Simulation summary

compound & space group & case & functional & result \\
\hline
orthorhombic InAl7N2Sb6 & Pmm2 & using the InAl7N2As6 cell parameters & GGA-PBEsol & electronic density of states near the Fermi level (within about 0.4 eV) 0.414 states/eV per atom \\
tetragonal Sr4Al2C & I4_1/amd & - & MS-PBEl & electronic density of states near the Fermi level (within about 0.4 eV) 0.867 states/eV per atom \\
MnPbSb2O8 & Cmmm & on the lattice of MnSnSb2O8 & r²SCAN+rVV10 & electronic density of states near the Fermi level (within about 0.4 eV) 0.168 states/eV per atom; spin polarisation near the Fermi level 72.00 %; maximum local spin moment 4.043 μ_B \\
Au5InF8 & R-3m & - & r²SCAN & electronic density of states near the Fermi level (within about 0.4 eV) 0.671 states/eV per atom \\